With SOGGA, we obtain for La2Zn3Hg3Si2 (C2) an average DOS within approximately ±0.4 eV of the Fermi level of 0.278 states/eV per atom and an excess enthalpy over a mechanical mixture of I4mm LaZn3Si and I4mm LaHg3Si of -19.31 meV per atom.
Calculations on Lu2PdPtP2 (Cm) with HSE12s yield an average DOS within approximately ±0.4 eV of the Fermi level of 0.289 states/eV per atom and an excess enthalpy over a mechanical mixture of P-6m2 LuPtP and P-6m2 LuPdP of 0.606 meV per atom.